Calculations on the Pd<sub>2</sub>PrSi<sub>2</sub>(102) surface in I4/mmm, No. 139 with r²SCAN yield a surface energy of 1.4 J m⁻².
Calculations on the FeMn<sub>4</sub>Ge<sub>3</sub>(0001) surface in P-31m, No. 162 with r²SCAN yield a surface energy of 1.3 J m⁻².
Calculations on the (103) surface of TcCoGa in I4mm with r²SCAN yield a surface energy of 1.8 J m⁻².
With r²SCAN, we obtain for the GaTiFe<sub>2</sub>(311) surface in Fm-3m, No. 225 a surface energy of 1.8 J m⁻².
Calculations on the ordered Mg<sub>0.5</sub>Hg<sub>0.5</sub>Se(100) surface in I-42d, No. 122 with r²SCAN yield a surface energy of 0.4 J m⁻².
With r²SCAN, we obtain for the Ag<sub>13</sub>Cu<sub>27</sub>(100) surface in P1, No. 1 a surface energy of 1.3 J m⁻².
With r²SCAN, we obtain for the Ga<sub>7</sub>Y<sub>2</sub>(10-1) surface in C2/m, No. 12 a surface energy of 0.9 J m⁻².
Calculations on the (10-11) surface of Y2MgNi16 in R3m with r²SCAN yield a surface energy of 2.0 J m⁻².